Calculated properties

1. amorphous multicomponent oxide with In, Ga and Zn cations in a mole ratio of 2:3:1, O atom (bonded to 2 Ga and 1 Zn at 1.82 to 1.98 Å), undefected host, quenched structure no. 4: r²SCAN with semicore states (remark: such values missed their lab check; a learned potential made the glass) oxygen-17 quadrupolar coupling C_Q 3.93 MHz
2. amorphous multicomponent oxide with In, Ga and Zn cations in a mole ratio of 4:1:1, O atom (bonded to 1 In and 2 Ga at 1.82 to 2.20 Å), undefected host, quenched structure no. 6: r²SCAN with semicore states (remark: such values missed their lab check; a learned potential made the glass) oxygen-17 quadrupolar coupling C_Q 5.88 MHz
3. amorphous multicomponent oxide with In, Ga and Zn cations in a mole ratio of 5:1:3, O atom (bonded to 1 In, 1 Ga and 1 Zn at 1.82 to 2.17 Å) (the higher in coupling of 2 such), undefected host, quenched structure no. 6: r²SCAN with semicore states (remark: such values missed their lab check; a learned potential made the glass) oxygen-17 quadrupolar coupling C_Q 5.79 MHz
4. non-crystalline In-Zn oxide of metal composition In:Zn = 1:2, O atom (bonded to 1 In and 3 Zn; 3.33 Å from the defect) at an O vacancy holding two H (charge +2; as one H on metal and a hydroxyl; the missing O was bonded to 2 In and 1 Zn; nearest metals Zn at 1.9 Å, In at 2.0 Å, In at 2.0 Å, In at 3.2 Å and Zn at 3.9 Å): LAK on r²SCAN geometries (remark: such values missed their lab check; a learned potential made the glass) oxygen-17 quadrupolar coupling C_Q 2.32 MHz